DFT results

Crystal & Symmetry & Method & ε′(633 nm) & Imaginary permittivity ε″ at 633 nm \\
\hline
Ca$_2$Ni$_3$AuGe$_4$ & P$\bar{4}$m2, no. 115 & DFT-r2SCAN & -7.1 & 12 \\